Calculated properties

monoclinic NaIn2GaI4 (space group P2/m) was studied in r²SCAN, where its shortest bond length from In to its first coordination sphere equals 3.462 angstrom and its maximum first-shell bond length around indium equals 3.499 angstrom. orthorhombic TiV2O4 (space group Imma) was studied in HSE06, where its computed band gap equals 1.89 eV. Within N12, SiN2 (space group Pa-3) (+2% uniaxial strain along [111], other dimensions held) (remark: without LO-TO splitting) is found to have a highest phonon wavenumber at q = 0 (without LO–TO splitting) of 1010 cm^-1. AlN (space group F-43m) was studied in r²SCAN, where its direction-averaged lattice contribution to the thermal conductivity at 300 K equals 302.4 W/m-K and its directionally averaged lattice thermal conductivity at 300 K without isotope scattering equals 302.9 W/m-K. In experiments on AlN (P63mc), the thermal conductivity is 170 W/(m K) (packaging ceramic). Within optB88-vdW, tetragonal Co2AlSi (space group P4/mmm) is found to have an E_f of -0.51 eV/atom. Ga2TeS (space group P63mc) was studied in DSH, where its computed band gap equals 1.78 eV. Within SevenNet-l3i5 (machine-learned potential), trigonal V2Os (space group P-3m1) is found to have a Hill shear modulus of 69.76 GPa, an isotropic Young's modulus in the Voigt–Reuss–Hill (VRH) scheme of 192.6 GPa, a C11 of 364.2 GPa, a C12 of 222.1 GPa, a C13 of 213.5 GPa and a C33 of 393.3 GPa. Within GGA-PBEsol, rhombohedral Mg2Zn5Se7 (space group R3m) is found to have a hole conductivity effective mass (directional harmonic mean) of 0.334 m0, a Hill shear modulus of 22.50 GPa, an isotropic Young's modulus in the Voigt–Reuss–Hill (VRH) scheme of 59.87 GPa, a C11 of 92.22 GPa and a C12 of 45.24 GPa.